Co$_{2}$Ni$_{8}$Rh (C2/m), biaxial ε$_{∥}$ = -1.6%, (010) plane by PET-OMat-S (machine-learned potential) → total energy per atom referenced to zero strain 4.524 meV/atom, mean in-plane stress (negative in compression) -4.226 GPa
Se$_{10}$Sn$_{2}$TiZr$_{2}$ (P3m1), uniaxial strain ∥ [1-100]: -2.4%, transverse dimensions constant by rev-vdW-DF2 → total energy per atom referenced to zero strain 5.025 meV/atom, tension-positive uniaxial stress -2.606 GPa
BiP$_{2}$SbTe$_{6}$ (Cm), biaxial ε$_{∥}$ = -3%, (100) plane by r2SCAN+D3(BJ) → total energy per atom referenced to zero strain 13.22 meV/atom, mean in-plane stress (negative in compression) -2.347 GPa
TcPt3O6 (Cmmm), +3% biaxial strain in the (010) plane, other dimensions held by PET-MAD-S 1.6 (machine-learned potential) (remark: doubtful: it relaxed to a cell whose proportions differ from the given one's by over 8%) → total energy per atom referenced to zero strain 31.22 meV/atom, mean in-plane stress (negative in compression) 13.61 GPa
Tl$_{2}$O (dithallium oxide) (R-3m), ε_[11-20] = +1.5%, uniaxial by DFT (LDA) → total energy per atom referenced to zero strain 0.569 meV/atom, tension-positive uniaxial stress 0.574 GPa
AuC$_{2}$Na (P4/mmm), biaxial ε$_{∥}$ = +1%, (001) plane by DFT-PBEsol → total energy per atom referenced to zero strain 0.441 meV/atom, mean in-plane stress (negative in compression) 0.510 GPa
BaNb$_{2}$O$_{6}$ (barium metaniobate) (Pmma), biaxial ε$_{∥}$ = -0.8%, (010) plane by PET-MAD-S 1.6+D3(BJ) (machine-learned potential) → total energy per atom referenced to zero strain 1.799 meV/atom, mean in-plane stress (negative in compression) -2.632 GPa
SnClI (Pnma), -0.5% uniaxial strain along [010] by rev-vdW-DF2 → total energy per atom referenced to zero strain 0.065 meV/atom, tension-positive uniaxial stress -0.124 GPa
Hg2Zn3Te5 (I-4m2), -1.5% biaxial strain in the (001) plane by SevenNet-l3i5 (machine-learned potential) → total energy per atom referenced to zero strain 1.901 meV/atom, mean in-plane stress (negative in compression) -0.630 GPa
Al$_{3}$CoMn$_{2}$ (P4/mmm), biaxial ε$_{∥}$ = -3%, (001) plane by PET-OMat-S (machine-learned potential) → total energy per atom referenced to zero strain 19.77 meV/atom, mean in-plane stress (negative in compression) -8.370 GPa
Cs$_{2}$U$_{2}$O$_{7}$ (caesium diuranate) (C2/m), biaxial ε$_{∥}$ = +0.75%, (001) plane by r2SCAN+D3(BJ) → total energy per atom referenced to zero strain 1.371 meV/atom, mean in-plane stress (negative in compression) 1.456 GPa
Al$_{3}$GaSe$_{6}$ (Cm), biaxial ε$_{∥}$ = -1.5%, (001) plane by PET-OMAD-S (machine-learned potential) → total energy per atom referenced to zero strain 2.604 meV/atom, mean in-plane stress (negative in compression) -0.978 GPa
Al$_{3}$Pd$_{7}$ (C2/m), biaxial ε$_{∥}$ = -0.8%, (010) plane by SevenNet-l3i5 (machine-learned potential) → total energy per atom referenced to zero strain 0.929 meV/atom, mean in-plane stress (negative in compression) -1.274 GPa
Sr4Au3Sb (I4/mmm), -1% biaxial strain in the (001) plane by PET-OMAD-S (machine-learned potential) → total energy per atom referenced to zero strain 1.379 meV/atom, mean in-plane stress (negative in compression) -0.793 GPa
Br$_{5}$Rb$_{2}$V (I4mm), ε_[001] = -2.4%, uniaxial by SevenNet-l3i5 (machine-learned potential) → total energy per atom referenced to zero strain 0.596 meV/atom, tension-positive uniaxial stress -0.209 GPa
CoPt4 (I4/mmm), +0.8% biaxial strain in the (001) plane by MACE-MPA-0 (machine-learned potential) → total energy per atom referenced to zero strain 1.585 meV/atom, mean in-plane stress (negative in compression) 2.075 GPa